Calculated properties

When the recoil ejection of ZnBr from the surface of initially bare amorphous InGaZnO4 surface with O replaced by 2 Br (0.9 per nm²) (kick away from the surface along its normal, on ZnBr as a whole incl. bridging ligands, 2 Zn-O, 1 Zn-Br and 1 Br-Zn anchoring bonds, Zn 1.53 Å below the topmost atom, 1.16 nm² cell, 0 K) is calculated with DFT (r2SCAN) (remark: a learned potential made the glass), the pre-recoil average Bader net charge of the bromine atoms bonded to it is -0.53 e, the pre-recoil average Bader net charge of the oxygen atoms bonded to it is -1.27 e and the pre-recoil average Bader net charge of the zinc atoms bonded to it is 1.23 e.